Computed values

KZrF5(001) (Immm, no. 71), 4.6 Å thick film by LDA (remark: doubtful: it includes the strain energy of another functional's geometry) -> surface energy per unit area 0.27 J m⁻²
Mo2RuCu(110) (P4mm, no. 99), 4.5 Å thick film by r2SCAN -> surface energy per unit area 2.03 J m⁻²
TbB6 (Pm-3m, no. 221), Tb-site La (La_{Tb}), 1/4 substitution by optPBE-vdW -> density of electronic states g(E) within roughly 0.4 eV on either side of the Fermi level 0.604 states/eV per atom, spin polarization around the Fermi energy -82.20 %, total spin magnetic moment of the cell 16.42 μB, maximum site-projected spin moment 5.443 μB
moganite (SiO2), Si-site Zn (Zn_{Si}) (site 2 of 2), 1/18 substitution by LDA (remark: doubtful: it includes the strain energy of another functional's geometry) -> substitution energy E_sub 9.72 eV
Sc4GeAsTe2 (P2/m, no. 10), neutral Sc-site vacancy (V_{Sc}) (next to 2 As, 1 Ge and 3 Te), 32-atom cell, μ_i = μ_i(pure element) by PBEsol -> E_f 2.97 eV
LiGaSi2O6 clinopyroxene(001) (C2/c, no. 15), 9.9 Å thick film by PBEsol -> conduction band minimum below the vacuum level 4.15 eV
Mn7CdO12 (Im-3, no. 204), neutral Mn-site vacancy (V_{Mn}) (6-fold site), 40-atom cell, μ_i = μ_i(pure element) by PBEsol -> E_f 2.49 eV
Cs2PdI2Cl4(100) (I4/mmm, no. 139), 12.1 Å thick film by r2SCAN -> valence band maximum below the vacuum level 6.61 eV